Computed values

Q: What does HSE12s give for the (100) surface of Ta8Pt (I4/mmm) (19.2 Å film)?
A: The theoretical bandgap is 0.00 eV.

Q: What does AM05+U give for CdCs2F6Ni (Fm-3m) (remark: not the ground state)?
A: The largest local magnetic moment (spin contribution) is 1.848 μ_B.

Task: estimate the HSE result for Bi4GeTe7 (P-3m1).
Answer: theoretical widest DOS gap near the Fermi level E_F 0.961 eV and theoretical E_LUMO − E_HOMO 0.961 eV
When Bi4GeTe7 (P-3m1) is measured, the band gap is 0.21 eV (electrical resistivity).

Q: What does r²SCAN give for the (110) facet of IrMgZn (I4mm) (17.8 Å film)?
A: The surface energy σ is 1.60 J/m².

Q: What does r²SCAN give for the (110) facet of AgAl2V (P4/mmm) (3.9 Å film)?
A: The mean density of states in a window of roughly ±0.2 eV centred on E_F is 0.308 states/eV per atom.

Q: What does HSE give for a neutral I vacancy defect (Vac_I) in Br2GeIRb (P21/m) (30-atom cell)?
A: The theoretical widest DOS gap near the Fermi level E_F is 1.962 eV, the theoretical E_LUMO − E_HOMO is 1.361 eV, the total spin moment m_s of the cell is 1 μ_B and the largest local magnetic moment (spin contribution) is 0.361 μ_B.

Q: What does r²SCAN give for the (10-11) facet of O12Sc6Ta (R-3) (11.8 Å film)?
A: The average nearest-neighbor distance is 1.997 Å, the slab thickness d between the centres of the outermost atoms is 10.90 Å and the shortest nearest-neighbor distance is 1.930 Å.

Q: What does HISS give for a slab cut parallel to the (10-10) plane of InNSc2 (about 14 Å thick (on the ordered crystal's own axes))?
A: The mean density of states in a window of roughly ±0.2 eV centred on E_F is 0.457 states/eV per atom.

Q: What does r²SCAN+D3(BJ)-ATM give for the (110) facet of HfNbPdTi (P4mm) (9.2 Å film)?
A: The workfunction is 4.21 eV.

Q: What does r²SCAN give for the (100) facet of BCPdY (P4/nmm) (11.1 Å film)?
A: The surface energy σ is 1.89 J/m².

Task: estimate the GGA-PBEsol result for MgS2Te2Zn3 (Pm).
Answer: m_h* (harmonic average over directions) 0.292 m_e, Hill shear modulus 21.72 GPa, VRH-averaged elastic modulus E 57.61 GPa, Poisson's ratio ν_H in the Hill approximation 0.326, polycrystalline longitudinal sound velocity 4.266 km s⁻¹ and shear sound speed (polycrystalline) 2.167 km s⁻¹

Task: estimate the vdW-DF-cx result for the (110) facet of InMgSc2 (Pmmm) (10.3 Å film) (remark: doubtful: it includes the strain energy of another functional's geometry).
Answer: surface energy σ 1.34 J/m²

Q: What does GGA-PBEsol give for substitutional P on the O site (P_O) (site 10 of 10) in BaO16Ta6 (Amm2) (3.12% P)?
A: The theoretical widest DOS gap near the Fermi level E_F is 0.631 eV and the theoretical E_LUMO − E_HOMO is 0.631 eV.

Q: What does HSE give for a slab cut parallel to the (110) plane of GaMg4Zn (about 12 Å thick)?
A: The workfunction is 3.85 eV.

Task: estimate the PBEsol+DMFT result for a neutral Co interstitial (Co_i) in AsCoO6Sr (P312) (27-atom cell).
Answer: largest paramagnetic-state d-shell local moment at long times 0.981 μ_B and maximum short-time (τ = 0) d-shell moment 1.526 μ_B

Q: What does HSE give for AlCa2Ga (Cmcm)?
A: The mean density of states in a window of roughly ±0.4 eV centred on E_F is 0.459 states/eV per atom.